Computed values

Pd2RuSi5Ti [P3m1]
functional: MS2
remark: doubtful: it includes the strain energy of another functional's geometry
enthalpy of formation: -0.19 eV atom⁻¹

TaCo2In [P4/mmm]
functional: r2SCAN
density of states within about 0.2 eV of the Fermi energy: 0.325 states/eV per atom
average vF: 4.547 10⁵ m/s
spin polarization P close to the Fermi level: 65.59 %
largest local magnetic moment (spin contribution): 1.213 μB